Compound, Case, Method, Remark, Result
SrHfO3 perovskite, "P21/m phase, (001) film, biaxial strain of -1%", r2SCAN+rVV10, not checked against measurements, share of O in the valence band edge 0.93; share of Hf in the valence band edge 0.05; share of Hf in the conduction band edge 0.83; share of Sr in the conduction band edge 0.11; share of O in the conduction band edge 0.06
rutile TiO2 with 2 Al_Ti and 1 V_O per 12-f.u. cell, "lowest-energy configuration found, zero stress, space group Pm", r2SCAN+rVV10, not checked against measurements, share of O in the valence band edge 0.98; share of Ti in the conduction band edge 0.95; share of O in the conduction band edge 0.05
Be-doped rock-salt MgO (1 Be replacing Mg in 16 formula units), "R3m, stress-free", r2SCAN+rVV10, not checked against measurements, share of O in the valence band edge 0.98; share of O in the conduction band edge 0.50; share of Mg in the conduction band edge 0.43; share of Be in the conduction band edge 0.07
anatase-phase TiO2 in which hafnium replaces 3 of the titanium atoms in 8 formula units, single quasirandom supercell with P2 symmetry at zero stress, r2SCAN+rVV10, not checked against measurements, share of O in the valence band edge 0.97; share of Ti in the conduction band edge 0.96